According to PET-MAD-S 1.6 (machine-learned potential), Fr4CaP2 (R-3m) has a V/N of 50.1 A^3/atom.

According to r²SCAN, Ba$_{2}$SrUO$_{6}$ (R$\bar{3}$) has a V/N of 17.4 A^3/atom.